First-principles data

The (10-11) surface of NiMn2O6 (space group P-31m) (ending in O over O and Mn) was studied in r2SCAN, where its E_vac − EF equals 6.97 eV.
a SrTiVO₅(001) slab (space group C2/c, #15) (top layer O, then Ti) was studied in r2SCAN, where its E_vac − EF equals 6.27 eV.